DFT results

* rhombohedral NiAsO₂ (R-3m, #166): r2SCAN+U width of the energy range where the principal components of Re ε differ in sign 0.02 eV, average interband contribution to Im(ε) in the 800–2500 nm range 14
* monoclinic Na₂Pb₃Br₈ (C2/m, #12): r2SCAN+rVV10 volume per atom 33.6 Å³ per atom
* hexagonal La₃CSb (P6₃/mmc, #194): r2SCAN+rVV10 ρ × λ (worst axis) 29.4 ×10⁻¹⁶ Ω m², degree of transport spin polarisation -3 %
* monoclinic Na₂Tl₂Se₃ (C2/m, #12): r2SCAN+rVV10 nearest-neighbour Tl–Se distance 2.76 Å, nearest-neighbour Na–Se distance 2.96 Å
* Sc4Ir7P6 (Im-3m): r2SCAN meta-GGA nearest-neighbour Ir–P distance 2.46 Å, nearest-neighbour Sc–Ir distance 2.81 Å
* tetragonal CaFeNiSi₂ (I-4m2, #119): r2SCAN meta-GGA theoretical bandgap 0.00 eV
* monoclinic Er₅Ru₂O₁₂ (C2/m, #12): r2SCAN shifted to the HSE06 gap refractive index in the long-wavelength limit 2.26, ε∞ 5.10, refractive index at a wavelength of 589 nm 2.47, long-wavelength Δn 0.264, birefringence value (Δn) at λ = 589 nm 0.559, direct optical absorption onset E_onset at 1 μm⁻¹ 2.46 eV
* Ni3IrGa4 (I4/mmm), 193Ir Mössbauer spectrum: r2SCAN meta-GGA chemical isomer shift of Ir relative to iridium metal -0.60 mm/s